Simulation summary

tetragonal Pt5Ag4 (I4/mmm) was studied in MACE-MPA-0 (machine-learned potential), where its energy of formation equals 0.04 eV/atom. Ca2O2Cl3 (C2/m) (-2% uniaxial strain along [100]) was studied in r²SCAN, where its volume equals 21.5 Å³/atom. AsSI (P3m1) was studied in HSE06+D3, where its density equals 4.803 g/cm³, its mean distance to the nearest neighbour equals 2.645 Å, its lattice constant a equals 3.778 Å, its lattice constant c equals 6.542 Å and its mean distance from the As site to its 3 nearest neighbours equals 2.498 Å. La3SbAs2 (Immm) was studied in r²SCAN+SOC, where its density of states within about 0.4 eV of the Fermi level equals 0.111 states/eV per atom.